Calculated properties

- SiHCl2 adsorbed on Si-terminated tetragonal MoSi2(112) precovered with 1.8 C6H6 per nm², 1.65 nm² cell: rev-vdW-DF2 nearest-neighbour Si_ads–Mo_surf distance 2.46 Å, shortest bond from adsorbate Si to surface Si 2.64 Å, nearest-neighbour H_ads–Si_surf distance 1.77 Å, largest Cl-Si bond length inside the adsorbate 2.12 Å, d_Si–H of the adsorbed species 1.67 Å